First-principles data

| Crystal | Symmetry | Case | Theory | Remark | ΔE vs. the undeformed cell [meV per atom] | Uniaxial stress (tension positive) [GPa] |
|---|---|---|---|---|---|---|
| CoNi2PtSi4 | Pm, #6 | +0.8% axial strain in the [100] direction | GFN1-xTB (tight binding) | doubtful: it relaxed to a cell whose proportions differ from the given one's by over 8% | 0.237 | 0.868 |